crystal	symmetry	system	theory	result
V6SnPb	Pm-3	on the lattice of V6AlSn	SevenNet-0 (machine-learned potential)	G_H 43.98 GPa; Hill Young's modulus E_H 122.5 GPa; single-crystal elastic constant C11 271.8 GPa; single-crystal elastic constant C12 149.0 GPa; single-crystal elastic constant C44 35.09 GPa; Poisson's ratio (Voigt–Reuss–Hill average) 0.393
Cd6SnS3Se4	No. 8	-1% biaxial strain in the (001) plane	PET-OMAD-S (machine-learned potential)	average volume per atom 21.5 A^3/atom